* InGaZnO4 (P2/m), vacancy of Zn next to interstitial H, with its cations ordered, net spin 1 μB at charge +2 and 0 μB at charge +1: HISS (remark: the carrier changes its orbital on the way; from an extrapolated curve; such barriers missed their lab check, and real ones can be far lower) classical barrier to hole trapping by the defect in charge state +1, from configuration-coordinate curves 0.04 eV
* wurtzite GaN with La on 33.3% of the cation sites, (0001) film at +2% biaxial strain, one quasi-random Ga32La16N48 cell, single domain: LDA (remark: not checked against measurements; functionals disagree widely) e33 1.45 C m⁻²
* Re at the bcc Mo Σ13 (431)[$\bar{1}$11] symmetric tilt boundary, one segregated atom for every 1.01 nm² of boundary: PBEsol (remark: only its sign in r2SCAN was checked against measurements) ΔW$_{sep}$ per solute atom (Rice-Wang), as-cleaved solute site, negative for embrittlement 0.39 eV
* clean CoSi$_2$(111) with the surface stacking sequence Si/Co/Si, B atom (in B2H5; bonded to 3 H and B, and to Si and Co of the surface) of reacted B2H6 (split into B2H5 (on Co and Si) and H (on Co)), adsorbed at an areal density of 0.91/nm²: PBEsol ΔSCF on r²SCAN+rVV10 geometries (remark: not checked against measurements; other products may be lower) binding-energy shift ΔE$_B$ of the B 1s level from that of B bound to 4 H and one B in gaseous B$_2$H$_6$ after addition of the adsorbate-free surface's work function φ -1.89 eV
* Mg/Si co-substituted wurtzite AlN with cation-site fractions of 16.7% Mg and 16.7% Si, (0001) film, 0% biaxial strain, one Al$_{32}$Mg$_8$Si$_8$N$_{48}$ SQS: r2SCAN (remark: not checked against measurements) open-circuit longitudinal sound velocity along the c axis 10.73 km/s
* Ba-alloyed SrTiO$_3$ perovskite with 3 Ba on the Sr sublattice per 4 formula units, lowest arrangement found, (001) film at -3% biaxial strain, space group P4mm, pseudocubic axes a ≤ b: PBEsol on r²SCAN+rVV10 geometries (remark: not checked against measurements; for one orientation of the dopants) average a-axis dynamical effective charge of barium 2.76 e, average Born effective charge of Ba along the b axis 2.76 e, average Born effective charge of Ba along the c axis 2.90 e, average a-axis dynamical effective charge of strontium 2.56 e, average Born effective charge of Sr along the b axis 2.56 e, average Born effective charge of Sr along the c axis 2.71 e
* BN (F-43m), Hf on B's site, charge +1: PBEsol (partly with r²SCAN force constants) + T-matrix (remark: not checked against measurements; the defect's scattering is probably a little low; a weak resonance can come from the cell's size; from a small supercell, whose images affect the defect strongly) ν$_{res}$ for phonon scattering 3.5 THz
* non-crystalline SiO$_2$ with 4.1 surface OH groups per square nanometer, reaction OH* + CF3COOH → O2CCF3* + H2O, simulation cell cross-section 1.45 nm²: HSE06-D3(BJ)//r²SCAN+rVV10 (remark: r2SCAN+rVV10 missed its lab check on barriers; one patch of a glass that a learned potential made; the slab has a lower form) activation energy from the adsorbed state 1.17 eV, apparent barrier (transition state vs. separated reactants) 0.19 eV
* the gas-phase abstraction AlH(CH3)2 + OH → Al(CH3)2 + H2O: PW6B95-D3(BJ)//ωB97X-D3(BJ) ΔH$_{rxn}$ at 298 K -136.3 kJ/mol
* non-crystalline Al$_2$O$_3$ with 7.2 surface OH groups per square nanometer, reaction O-H* + PCl3 → O-PCl2* + HCl, 1.11 nm² periodic slab, gas held at 10 Pa: transition-state theory on ωB97M-V//r²SCAN+rVV10 (remark: not checked against measurements; one patch of a glass that a learned potential made; other bonds change too; the slab has a lower form) activation energy from the local Arrhenius slope for gaseous product desorption at 250 °C 0.40 eV, log10(k$_{des}$/s⁻¹) of the gaseous product at 250 °C 11.1
* intermediate complex on the reactant side of the transition state for the gas-phase insertion NbBr$_5$ + SiCl$_2$ → Nb(SiBrCl$_2$)Br$_4$, singlet state: ωB97X-D3(BJ) ΔS(298 K, 1 bar) relative to separated reactants -164.9 J/(mol K), net Hirshfeld charge on the first reactant moiety -0.17 e
* Ru (P6$_3$/mmc), under equibiaxial tensile strain in the (0001) plane, relaxed along the normal: r2SCAN d(Ru–Ru) of the most stretched bond at a biaxial strain of 10% 2.975 Å, d(Ru–Ru) of the most stretched bond at a biaxial strain of 12% 3.029 Å, d(Ru–Ru) of the most stretched bond at a biaxial strain of 14% 3.083 Å, d(Ru–Ru) of the most stretched bond at a biaxial strain of 16% 3.137 Å